When a regular Si-O bond near the interface of SiO2 on Si(001) (0.7 Å into the amorphous SiO2 from interface 1, total charge 0, reaction: among the atoms of Si-O + HCl, a step that breaks Cl-H and forms Si-Cl and O-H) is calculated with r2SCAN meta-GGA (remark: one path at one site in one model; not checked against measurements), the E_IS relative to neutral site + HCl(g) is -0.18 eV and the energy of the final state with respect to the neutral site plus free HCl is 1.31 eV.